amorphous Zr4Al3 (a-Zr4Al3) (melt-quenched) was studied in LDA on PBEsol geometries (remark: a learned potential made the glass), where its D(E_F) equals 0.84 states/(eV atom) and its energy above the P6/mmm crystal equals 0.219 eV/atom.
Within RPBE on rescaled r2SCAN geometries, an isolated [0001] nanowire with a diameter of 0.8 nm, made of hexagonal ruthenium (Ru) (P63/mmc, no. 194) (16 atoms per repeat) is found to have an electronic density of states at the Fermi energy, N(E_F) of 1.50 states/(eV atom).
A freestanding 0.68 nm thick membrane with (110) surface orientation, made of tetragonal molybdenum disilicide (MoSi2) (I4/mmm, no. 139) (3 atomic layers, with 5.6 Cl atoms/nm² adsorbed in an ordered layer on the top face) was studied in r2SCAN, where its density of states at the Fermi energy per conductor atom equals 0.699 states/(eV atom).
Within LDA on PBEsol geometries, randomly distributed W vacancies in tetragonal ditungsten nitride (W2N) (I41/amd, no. 141) (6.2 per 100 lattice sites, or 9% of the W sites) is found to have an electronic density of states at the Fermi energy, N(E_F) of 0.41 states/(eV atom).